- L10 TaIr, +1% [100] uniaxial strain: LAK DOS near E_F (about ±0.2 eV) 0.720 states/eV per atom, mean Fermi speed 6.260 10⁵ m/s, E(ε) − E(0) 1.765 meV/atom, applied uniaxial stress (σ > 0 for tension) 3.317 GPa
- Zr₄BN₃ (Pm-3m, cubic): r²SCAN DOS near E_F (about ±0.2 eV) 0.300 states/eV per atom, polycrystalline shear modulus in the Voigt-Reuss-Hill approximation 159.4 GPa, Hill-averaged Young's modulus 390.2 GPa, elastic modulus C11 476.8 GPa, elastic modulus C12 114.5 GPa, elastic modulus C44 146.4 GPa
- AgSb₃ (P4/mmm, tetragonal), in the unit cell of AgIn₃: GGA-PBEsol DOS near E_F (about ±0.2 eV) 0.516 states/eV per atom, mean Fermi speed 8.810 10⁵ m/s, direction-averaged Drude plasma frequency 8.493 eV, Drude ħω_p (ab-plane component) 9.111 eV, bare c-axis plasma frequency ω_p,c 7.097 eV, direction-averaged ρλ 7.685 10⁻¹⁶ Ω m²
- PdGe (P2₁3, cubic), pressurized to 15 GPa: HSE12s DOS near E_F (about ±0.2 eV) 0.225 states/eV per atom
- LaRuCoAs₂ (I-4m2, tetragonal): HSE12+SOC DOS near E_F (about ±0.2 eV) 0.227 states/eV per atom
- HfNb₂C₂ (Immm, orthorhombic): GGA-PBEsol DOS near E_F (about ±0.2 eV) 0.306 states/eV per atom, polycrystalline shear modulus in the Voigt-Reuss-Hill approximation 137.9 GPa, Hill-averaged Young's modulus 341.4 GPa, Hill-averaged Poisson ratio 0.238, speed of sound (longitudinal, polycrystalline) 6.505 km/s, transverse elastic wave velocity in the polycrystal 3.813 km/s
- A15 V₃Ir (Pm-3n, cubic), biaxially strained by +1.2% in the (111) plane: LDA DOS near E_F (about ±0.2 eV) 0.700 states/eV per atom
- FePt₃B₂ (Fmm2, orthorhombic): AM05 DOS near E_F (about ±0.2 eV) 0.746 states/eV per atom, spin polarization ratio near the Fermi energy -47.70 %, maximum site-projected spin moment 2.521 μ_B
- TiNbVW (F-43m, cubic), pressurized to 1.5 GPa: OFR2 DOS near E_F (about ±0.2 eV) 1.650 states/eV per atom, mean Fermi speed 3.797 10⁵ m/s
- TiCu₃ (Pmmn, orthorhombic), -1.5% [100] uniaxial strain: SG4 DOS near E_F (about ±0.2 eV) 0.651 states/eV per atom, E(ε) − E(0) 2.296 meV/atom, applied uniaxial stress (σ > 0 for tension) -3.772 GPa
- Mg4Al (Immm): r²SCAN DOS near E_F (about ±0.2 eV) 0.369 states/eV per atom, polycrystalline shear modulus in the Voigt-Reuss-Hill approximation 28.26 GPa, Hill-averaged Young's modulus 70.48 GPa, Hill-averaged Poisson ratio 0.247, speed of sound (longitudinal, polycrystalline) 6.544 km/s, transverse elastic wave velocity in the polycrystal 3.793 km/s
- SnGe₆C (P3m1, trigonal), +2.25% [0001] uniaxial strain: GFN1-xTB (tight binding) DOS near E_F (about ±0.2 eV) 0.306 states/eV per atom, E(ε) − E(0) 4.450 meV/atom, applied uniaxial stress (σ > 0 for tension) 2.712 GPa
- BaAu2BAs (I4mm): r²SCAN DOS near E_F (about ±0.2 eV) 0.282 states/eV per atom, direction-averaged Drude plasma frequency 2.749 eV, Drude ħω_p (ab-plane component) 3.291 eV, bare c-axis plasma frequency ω_p,c 1.002 eV, direction-averaged ρλ 35.03 10⁻¹⁶ Ω m², ρ_0λ within the basal plane 25.79 10⁻¹⁶ Ω m²
- Sr2LaSi6 (P6/mmm): GGA-PBEsol (remark: doubtful) DOS near E_F (about ±0.2 eV) 0.570 states/eV per atom
- FeRh₂In (P4/mmm, tetragonal), pressurized to 3 GPa: SCAN DOS near E_F (about ±0.2 eV) 0.566 states/eV per atom, mean Fermi speed 3.424 10⁵ m/s, spin polarization ratio near the Fermi energy -42.68 %, maximum site-projected spin moment 3.386 μ_B
- GaCu3 (Pm-3m): HSE DOS near E_F (about ±0.2 eV) 0.235 states/eV per atom, mean Fermi speed 13.32 10⁵ m/s
- Ti₃Cu (Fm-3m, cubic): HSE12s (remark: doubtful: the cells may be in different spin or electronic states, so their differences needn't come from the stated change) DOS near E_F (about ±0.2 eV) 0.291 states/eV per atom
- La2PtAu (P4/mmm): SCAN (remark: doubtful) DOS near E_F (about ±0.2 eV) 0.865 states/eV per atom, mean Fermi speed 4.713 10⁵ m/s
- Mn₅Fe (P-62m, hexagonal), [11-20], [1-100] shear strain component = +1.12%: LDA DOS near E_F (about ±0.2 eV) 1.242 states/eV per atom
- ScZr₂N₃ (P-3m1, trigonal), in the unit cell of YZr₂N₃: HSE DOS near E_F (about ±0.2 eV) 0.241 states/eV per atom
- CaLaSi₂ (Amm2, orthorhombic): HSE12 DOS near E_F (about ±0.2 eV) 0.480 states/eV per atom, mean Fermi speed 3.806 10⁵ m/s
- ZrVAu (P4/nmm, tetragonal), pressurized to 2.5 GPa: HSEsol DOS near E_F (about ±0.2 eV) 0.699 states/eV per atom
- BaMgCu2 (R-3m), on the lattice of BaMgAu2: HSE DOS near E_F (about ±0.2 eV) 0.472 states/eV per atom, mean Fermi speed 6.713 10⁵ m/s
- MoGe (P2₁3, cubic): GGA-PBEsol DOS near E_F (about ±0.2 eV) 0.735 states/eV per atom
- Sn₂Ge₅C (Cmm2, orthorhombic): LDA DOS near E_F (about ±0.2 eV) 0.094 states/eV per atom
- Sc₄N₂SbTe (P-6m2, hexagonal): vdW-DF2 DOS near E_F (about ±0.2 eV) 0.762 states/eV per atom
- Ti₂NbAu (Fm-3m, cubic): r²SCAN+SOC DOS near E_F (about ±0.2 eV) 0.613 states/eV per atom, mean Fermi speed 2.710 10⁵ m/s
- TiMoS3Se (P3m1), +2.25% uniaxial strain along [11-20], other dimensions held: LDA DOS near E_F (about ±0.2 eV) 0.402 states/eV per atom
- BaSrCaFeO₅ (Imm2, orthorhombic), pressurized to 8 GPa: optB86b-vdW DOS near E_F (about ±0.2 eV) 0.368 states/eV per atom, spin polarization ratio near the Fermi energy -83.21 %
- CdPb₂Sn₂Te₅ (Imm2, orthorhombic): GGA-PBEsol DOS near E_F (about ±0.2 eV) 0.113 states/eV per atom
- TiGeSi (Cmmm, orthorhombic): MS0 DOS near E_F (about ±0.2 eV) 0.746 states/eV per atom
- Ga₄N₃As (P3m1, trigonal), +3% [1-100] uniaxial strain: r²SCAN DOS near E_F (about ±0.2 eV) 0.072 states/eV per atom, E(ε) − E(0) 6.821 meV/atom, applied uniaxial stress (σ > 0 for tension) 5.543 GPa